crystal; space group; theory; mean Tl Bader volume [Å³]; mean N Bader volume [Å³]; mean H Bader volume [Å³]; mean Br Bader volume [Å³]
NH4TlBr3; P1; r2SCAN+rVV10; 28.1; 16.0; 3.2; 38.7